Computed values

PBEsol ΔSCF on r2SCAN geometries gives Al on Sn's site next to a vacancy of O in rutile SnO2 (P42/mnm) (charge +1, atom: Sn with 5 O at 1.97 to 2.04 Å, 2.3 Å from the defect) (remark: such values missed their lab check, which had only other elements) a Sn 3d XPS chemical shift relative to the defect-free host of 0.82 eV.
r2SCAN ΔSCF predicts that tin replacing silicon complexed with magnesium replacing silicon in α-quartz silica (charge -2, atom: Sn with 4 O at 1.87 to 1.96 Å, part of the defect) (remark: such values missed their lab check, which had only other elements) has a Sn 3d core-level binding energy shift relative to substitutional Sn on the Si site in charge state 0 of -2.39 eV, a Sn 3d BE shift due to initial-state effects, relative to the Sn-on-Si defect at q = 0 of -2.33 eV and a final-state contribution to the Sn 3d core-level shift relative to Sn on the Si site in charge state 0 of -0.06 eV.
HSE06 ΔSCF on r2SCAN geometries predicts that a substitutional tin atom complexed with a substitutional sulfur atom in silicon-I (charge +2, atom: Sn with 3 Si at 2.53 Å and 1 S at 2.69 Å, part of the defect) (remark: such values missed their lab check, which had only other elements; one k-point can split like atoms by about 0.3 eV) has a Sn 3d core-level binding energy shift relative to substitutional Sn on the Si site in charge state 0 of 1.44 eV.
HSE06 ΔSCF on r2SCAN geometries predicts that a vacancy on the oxygen sublattice complexed with tin replacing zinc in wurtzite zinc oxide (P63mc) (charge +2, atom: Sn with 3 O at 2.06 to 2.07 Å, part of the defect) (remark: such values missed their lab check, which had only other elements) has a Sn 3d core-level binding energy shift relative to substitutional Sn on the Zn site in charge state +2 of -1.01 eV.